DFT results

At the SevenNet-l3i5 (machine-learned potential) level, V2TiN (space group P4/nmm) shows an elastic stiffness constant C44 of 38.19 GPa, a Hill-averaged Poisson ratio of 0.340, a polycrystalline P-wave velocity of 6.892 km/s, an isotropic aggregate V_S of 3.392 km/s and a Debye temperature derived from elastic moduli of 497.5 K.
According to HSE06, ordered Ba0.5Sr0.5NiRuGe2 (space group C222) has an atomic volume of 19.6 Å³ per atom.
At the HSE06 level, Ir5Ta (space group Cmmm) (remark: without LO-TO splitting) shows a top zone-centre optical mode of 219 cm⁻¹.
According to optB88-vdW, Ba2Bi2O2S3 (space group C2/m) (-2.25% biaxial strain in the (100) plane) has an atomic volume of 25.0 Å³ per atom.